{"compound": "clean Si(001)-2×1", "system": "reaction SiH2Cl2(g) → SiHCl2* + H* (dissociative adsorption; SiHCl2 goes to the Sb atom and H to the Si atom) at the two atoms of one dimer (bare Si and bare Sb), 2.36 nm² cell", "method": "RPBE//r2SCAN+rVV10", "remark": "not checked against measurements; a bare dimer is flat rather than buckled in some state", "adsorption energy before reaction (negative if bound) [eV]": 0.17, "reaction energy (from the separated reactants to the product, at the best site found) [eV]": -0.06}
{"compound": "a-Ga-Zn-O (cation ratio Ga:Zn = 1:5)", "system": "Zn atom (bonded to 4 O at 1.89 to 2.11 Å), melt-quench model no. 6, without defects", "method": "r2SCAN with semicore states", "remark": "such values missed their lab check; a learned potential made the glass", "quadrupole coupling C_Q of ⁶⁷Zn [MHz]": 44.0}
{"compound": "α-aluminium oxide", "space_group": "R-3c", "system": "pair made of Al-site Y and Al-site Y, charge -1, spin 1/2, about C1 symmetry, nucleus: Al with 6 O at 1.79 to 2.05 Å, 4.91 Å from the atom with the most spin", "method": "HSE06", "remark": "the isotropic part lacks core polarization", "principal ²⁷Al hyperfine value (smallest in size) [MHz]": 45.8, "principal ²⁷Al hyperfine value (middle in size) [MHz]": 45.9, "principal ²⁷Al hyperfine value (largest in size) [MHz]": 51.7}
{"compound": "gas-phase dissociative ionization e⁻ + AsMe2(NEt2) → AsMe(NEt2) + CH3⁺ + 2 e⁻", "method": "r2SCAN-D4//ωB97X-D3(BJ)", "remark": "not checked against measurements", "thermochemical threshold energy at 0 K [eV]": 12.46}
{"compound": "ferroelectric t-PbTiO3(001) (space group P4mm) between O-terminated IrO2(110) electrodes in short circuit", "system": "11 cation planes thick, ending in PbO, rutile IrO2 strained to fit the film, single domain", "method": "RPBE on r2SCAN+rVV10 geometries", "remark": "the same calculation in HSE06 missed its lab check; an electrode reconstructed; an interface reacted", "electron barrier (interface that the polarization points away from) [eV]": 1.14, "electron barrier (interface that the polarization points toward) [eV]": 0.77, "hole barrier (interface that the polarization points away from) [eV]": 0.62, "hole barrier (interface that the polarization points toward) [eV]": 0.99}
{"compound": "amorphous InGaZnO4 surface model (OH coverage = 6.9 nm⁻²)", "system": "band of the rock of CH3 bonded to C (the 2nd highest in wavenumber of 4 such; one mode per cell) at the reacting site before the step O-AlMe(OiPr)* + H2O → O-Al(OH)(OiPr)* + CH4 (earlier: AlMe2(OiPr) monomer binds at O-H and loses Me as CH4), 1.2 nm² supercell", "method": "PBEsol", "remark": "not checked against measurements; one small patch, and a learned potential made the glass; rough, from few k-points", "infrared intensity (per cell, summed over both in-plane directions) [km/mol]": 44}
{"compound": "pristine anatase TiO2(101)", "system": "Cl atom (bonded to Si, and to Ti of the surface) of intact adsorbed Si2Cl6, adsorbed at a surface density of 0.86 × 10¹⁴ per cm²", "method": "PBEsol ΔSCF on r2SCAN+rVV10 geometries", "remark": "its lab check passed, but had no case like this; at best metastable, as a reacted form is lower", "core-level Cl 2p3/2 binding energy (from the vacuum level of the adsorbate-free surface, calibrated to one measured line) [eV]": 205.85}
{"compound": "gas-phase abstraction reaction of WOCl4 with GeH3 to give WOCl3 and GeH3Cl", "method": "collision theory for hard spheres 5 Å across", "remark": "not checked against measurements; no saddle was found, and the real rate may be far lower", "log10 of an upper bound on the rate constant in cm³ molecule⁻¹ s⁻¹ (100 °C, high-pressure limit)": -9.6, "log10 of an upper bound on the rate constant in cm³ molecule⁻¹ s⁻¹ (200 °C, high-pressure limit)": -9.5, "log10 of an upper bound on the rate constant in cm³ molecule⁻¹ s⁻¹ (300 °C, high-pressure limit)": -9.5, "log10 of an upper bound on the rate constant in cm³ molecule⁻¹ s⁻¹ (400 °C, high-pressure limit)": -9.4}
{"compound": "a free-standing (011) film of 6 cation layers cut from polar orthorhombic (Pca21) HfO2", "system": "polar axis c, with 3 H2O taken up on each face and 1 × (H⁺ taken off on the positive face and H⁺ added on the negative face) per 37 Å² cell", "method": "r2SCAN+rVV10", "remark": "not checked against measurements; the bare film is only metastable", "energy change from the bare film (per cell, taking up H2O, negative if favorable) [eV]": -10.758}
{"compound": "gaseous mmp", "system": "name: 1-methoxy-2-methyl-2-propoxyl radical", "method": "G0W0@ωB97X-D3(BJ)//ωB97X-D3(BJ)", "remark": "not checked against measurements", "binding energy of occupied level 13 (counted from the highest, with levels of like energy grouped) [eV]": 14.1, "binding energy of occupied level 14 (counted from the highest, with levels of like energy grouped) [eV]": 14.8, "binding energy of occupied level 15 (counted from the highest, with levels of like energy grouped) [eV]": 15.0, "binding energy of occupied level 16 (counted from the highest, with levels of like energy grouped) [eV]": 15.0, "binding energy of occupied level 17 (counted from the highest, with levels of like energy grouped) [eV]": 15.5, "binding energy of occupied level 18 (counted from the highest, with levels of like energy grouped) [eV]": 16.3}
{"compound": "amorphous multicomponent oxide with In, Ga and Zn cations in a mole ratio of 3:2:1", "system": "hydroxyl's O at interstitial H (charge -1; with two electrons trapped on metals)", "method": "r2SCAN", "remark": "such values missed their lab check; a learned potential made the glass; most sites may ionize in a larger cell; some sites aren't minima in HSE06; some sites include a lasting rearrangement of the glass; most sites are probably less stable than at charge +1", "size of the quadrupole coupling C_Q of ¹⁷O (mean over 32 sites) [MHz]": 5.50, "size of the quadrupole coupling C_Q of ¹⁷O (lowest of 32 sites) [MHz]": 3.32, "size of the quadrupole coupling C_Q of ¹⁷O (highest of 32 sites) [MHz]": 7.07, "scatter (1σ) of the size of the quadrupole coupling C_Q of ¹⁷O (over 32 sites) [MHz]": 0.99, "size of the quadrupole coupling C_Q of ¹⁷O (mean over the 9 sites where it's bonded to 2 In and 1 Ga) [MHz]": 5.33, "size of the quadrupole coupling C_Q of ¹⁷O (mean over the 3 sites where it's bonded to 2 In and 1 Zn) [MHz]": 5.67}
{"compound": "substitutional Zr atom in the top layer of Cu(111)", "method": "r2SCAN+rVV10 on rescaled rev-vdW-DF2 geometries", "remark": "the same calculation in rev-vdW-DF2 missed its lab check on pure metals", "substitution energy (Zr taken from solid Zr, Cu returned to solid Cu) [eV]": 0.20, "segregation energy (from the like site 4.1 Å deep, negative if this site is favored) [eV]": -0.51}
{"compound": "α-cristobalite SiO2(101) surface with 4.9 single silanol groups per nm²", "system": "band of the bend of OH bonded to Si (mixed with the Si-O stretch of OH bonded to Si; 2 modes per cell) at the reacting site before the step O-SiMe3* + ZnEt2 → O-ZnEt* + SiMe3Et (earlier: SiMe3(NMe2) binds at O-H and loses NMe2 as HNMe2), 1.6 nm² supercell", "method": "r2SCAN+rVV10", "share of the named motion in the band [%]": 43}
{"compound": "the reaction SiH3Cl* → SiH3* + Cl* on Co/Si-terminated CoSi(100) precovered with 1.9 (Cp) per nm²", "system": "1.56 nm² cell", "method": "RPBE//rev-vdW-DF2", "remark": "the barrier may be too high, as the path starts above the reactants' lowest state; the clean surface's value is doubtful; the clean surface's cell may differ in width", "energy of the transition state less that on the clean surface, both relative to the gas [eV]": 0.23}
{"compound": "single Mn atom adsorbed at the B step edge (triangular microfacet) of Ru(0001)", "method": "transition-state theory on PBEsol", "remark": "the same calculation in r2SCAN+rVV10 missed its lab check on barriers; the search for paths was incomplete; a saddle lies slightly off the traced path", "rate per path of descending the step by a hop (25 °C) [s⁻¹]": 14, "rate per path of descending the step by a hop (100 °C) [s⁻¹]": 2600, "rate per path of descending the step by a hop (250 °C) [s⁻¹]": 960000, "rate per path of descending the step by a hop (400 °C) [s⁻¹]": 2.6e+07}
{"compound": "reaction AlH(CH3)2Cl* + NiCl* → Al(CH3)2Cl* + NiHCl* on the Al-terminated NiAl(100) surface", "method": "rev-vdW-DF2", "remark": "this method puts whole depositions too far uphill; a bond is so stretched that an adsorbate may be little more than its pieces", "reaction energy (each species adsorbed separately) [eV]": -0.27}
{"compound": "gaseous OsOCl", "system": "name: chlorooxoosmium", "method": "binary-encounter-Bethe (BEB) theory on G0W0 levels//ωB97X-D3(BJ)", "remark": "not checked against measurements", "total electron-impact ionization cross section at 70 eV [Å²]": 10.7, "total electron-impact ionization cross section at 100 eV [Å²]": 10.5, "total electron-impact ionization cross section at 200 eV [Å²]": 8.45, "total electron-impact ionization cross section at 500 eV [Å²]": 5.03, "total electron-impact ionization cross section at 1000 eV [Å²]": 3.07}
{"compound": "Ti2AlC", "space_group": "P63/mmc", "system": "nitrogen trapped by the carbon vacancy, N coordinated by 6 Ti", "method": "PBEsol on rescaled r2SCAN geometries", "remark": "not checked against measurements", "binding energy of interstitial N to the vacancy (positive if they attract, without zero-point energy) [eV]": 4.07, "binding energy of interstitial N to the vacancy (positive if they attract, with zero-point energy from r2SCAN) [eV]": 4.06}
{"compound": "layered hexagonal GaN co-doped with 16.7 cat% Zn and 16.7 cat% Ti, held flat", "system": "lattice-matched in plane to wurtzite (0001), biaxially strained by +2%, one SQS supercell (Ga32Zn8Ti8N48)", "method": "LDA", "remark": "not checked against measurements", "energy relative to the wurtzite film [meV per formula unit]": 302.4}
{"compound": "bromine-doped 2H-WSe2 (P63/mmc) at a doping concentration of 2.0×10²¹ cm⁻³ (6.25% of Se sites)", "system": "neutral dopants periodically arranged in the layered bulk, cell fixed to the undoped r2SCAN+rVV10 one, spin-orbit interaction omitted", "method": "HSE06 on r2SCAN+rVV10 geometries", "remark": "this method missed its lab check", "computed change in the band gap on doping (between the host-like band edges) [eV]": -0.209}
{"compound": "a-Ga-Zn-O (cation ratio Ga:Zn = 1:2)", "system": "O atom (bonded to 1 Ga and 3 Zn; 2.51 Å from the defect) at an O vacancy (charge 0; the missing O was bonded to 1 Ga and 3 Zn; nearest metals Zn at 1.4 Å, Ga at 1.7 Å, Zn at 1.9 Å, Zn at 2.4 Å and Zn at 3.4 Å)", "method": "HSE06 on r2SCAN geometries", "remark": "such values missed their lab check; a learned potential made the glass; the sign means little, as η is near 1", "quadrupole coupling C_Q of ¹⁷O [MHz]": -2.19}
{"compound": "the aqueous oxidation of the Si-H bond of SiH(GeH3)2-H (a cluster model of SiGe) by peracetic acid with HF", "system": "3 further explicit waters, etchant at 1 mol/L, its parts already together, one-step oxidation", "method": "LC-ωPBE-D3(BJ)/SMD//B3LYP-D4", "remark": "this method missed its lab check", "Gibbs energy of the reactant complex relative to the separated reactants (25 °C) [kJ/mol]": 21.7, "Gibbs energy of the transition state relative to the separated reactants (Si-O forms, H-O forms, Si-H breaks, O-O breaks and 4 H transfers, 25 °C) [kJ/mol]": 158.1, "Gibbs energy of the product complex relative to the separated reactants (25 °C) [kJ/mol]": -398.0}
{"compound": "cubic zinc(II) selenide", "system": "Zn-site Re", "method": "r2SCAN", "remark": "this charge state isn't settled", "Bader charge of the Re atom (defect charge 0) [e]": 0.73}
{"compound": "near-interfacial V_O in an amorphous Al2O3/SiO2 bilayer, both layers amorphous", "system": "2.1 Å into the amorphous Al2O3 from interface 1, total charge +2, reaction: H in the O vacancy + H on a nearby anion → the vacancy + H2", "method": "r2SCAN + harmonic transition-state theory", "remark": "one path at one site in one model; an end point may not be fully relaxed; may include a change elsewhere in the stack; the reactants have a lower arrangement; only H's modes are counted; no tunnelling; not checked against measurements", "kinetic isotope effect on the forward rate, hydrogen over deuterium (at 125 °C)": 4.0, "kinetic isotope effect on the forward rate, hydrogen over deuterium (at 400 °C)": 2.4}
{"compound": "ordered Hf0.5Zr0.5O2", "space_group": "Pc", "system": "pair made of O-site N and Zr-site La, polar orthorhombic phase, Hf and Zr in alternate (001) planes, charge +1, spin 1/2, on the O site with 2 Hf and 2 Zr at a mean 2.19 Å, about C1 symmetry, nucleus: O with 2 Zr at 2.01 to 2.24 Å and 1 Hf at 2.10 Å, 2.63 Å from the atom with the most spin", "method": "DD-PBE0 on HSE06 geometries", "isotropic ¹⁷O hyperfine coupling a [MHz]": -5.66, "axial ¹⁷O hyperfine coupling b (A∥ = a + 2b) [MHz]": -4.39, "quadrupole coupling eQVzz/h of ¹⁷O [MHz]": 1.69, "net spin on the atom (in its Voronoi cell) [electrons]": 0.026}
{"compound": "bare Mo(110)", "system": "Mo atom (bonded to 6 C, and to 4 Mo of the surface) of intact adsorbed Mo(C6H6)2, coverage 0.89 per nm²", "method": "RPBE ΔSCF on r2SCAN+rVV10 geometries", "remark": "its lab check passed, but had no case like this; partly dissociated, with a bond stretched by over 18%; less sure for a transition metal in a compound", "core-level Mo 3d5/2 binding energy (from the Fermi level, calibrated to one measured line) [eV]": 227.53, "core-level Mo 3d5/2 binding-energy shift (relative to the substrate's own line) [eV]": -0.37}
{"compound": "amorphous multicomponent oxide with In, Ga and Zn cations in a mole ratio of 1:3:6", "system": "O atom (bonded to 1 Ga and 3 Zn; 3.04 Å from the defect) at an O vacancy with one H 2.5 Å away (charge -1; as H on metal; the missing O was bonded to 1 Ga and 2 Zn; the metals nearest to the vacant site are Zn at 1.3 Å, Ga at 1.7 Å, Ga at 2.8 Å, Zn at 2.9 Å and Zn at 3.4 Å)", "method": "HSE06 on r2SCAN geometries", "remark": "such values missed their lab check; a learned potential made the glass; metals trap two of the electrons, and in HSE06 such forms are almost never as stable as charge +1; the sign means little, as η is near 1", "quadrupole coupling C_Q of ¹⁷O [MHz]": 3.04}
{"compound": "N vacancy with added H near the interface of Si3N4 on the polar faces of GaN", "system": "Ga-face GaN(0001)/Si3N4, interface no. 1, 1.4 Å on the GaN side", "method": "r2SCAN", "remark": "one site in one model; the passivant doesn't stay bonded at the defect; its depth differs with its charge; this method missed its lab check", "N-H bond length (charge state +2) [Å]": 1.033, "harmonic N-H stretch wavenumber (charge state +2) [cm-1]": 3163, "anharmonic N-H stretch wavenumber (charge state +2) [cm-1]": 2928, "harmonic N-D stretch wavenumber (charge state +2) [cm-1]": 2311, "anharmonic N-D stretch wavenumber (charge state +2) [cm-1]": 2186}
{"compound": "a-Si2N2O with 1.7 NH2/nm², 3.4 OH/nm² and 3.4 NH/nm²", "system": "I atom (bonded to Hf) of intact adsorbed HfI4, adsorbed at a surface density of 0.85 × 10¹⁴ per cm²", "method": "r2SCAN+rVV10", "remark": "one small patch, and a learned potential made the glass; the surface is metastable, as it has a lower form; a bond of the surface opens", "bond length I-Hf [Å]": 2.75, "height above the adsorbate-free surface's top heavy atom [Å]": 4.3}
{"compound": "rutile GeO2:Si (P42/mnm) with Si_Ge on 4.17% of Ge sites, 1.5×10²¹ cm⁻³", "system": "regularly spaced neutral dopants, constrained to the pristine r2SCAN cell, no SO coupling", "method": "r2SCAN", "remark": "the same calculation in HSE06 missed its lab check", "computed change in the band gap on doping (between the host-like band edges) [eV]": 0.002}
{"compound": "an O vacancy holding one H in amorphous SnO2", "system": "mean over sites", "method": "DD-PBE0 + transition-state theory with r2SCAN prefactors", "remark": "a learned potential made the glass; not checked against measurements; in r2SCAN it would probably ionise first at some sites; leaves out hops that are too fast for the theory, which lowers the mean", "log10 of the lowest-barrier hop's rate per second (charge +1, from H on metal to a hydroxyl, at 100 °C)": 1.5, "log10 of the lowest-barrier hop's rate per second (charge +1, from H on metal to a hydroxyl, at 250 °C)": 4.9, "log10 of the lowest-barrier hop's rate per second (charge +1, from H on metal to a hydroxyl, at 400 °C)": 6.8}
{"compound": "wurtzite AlN with Ca on 16.7% of the cation sites and Zr on 16.7% of the cation sites", "system": "(0001) film at -2% biaxial strain, one quasi-random Al32Ca8Zr8N48 cell, lowest unconstrained path found for polarization reversal in 48 formula units", "method": "LDA", "remark": "not checked against measurements", "switching barrier [meV per formula unit]": 36.9}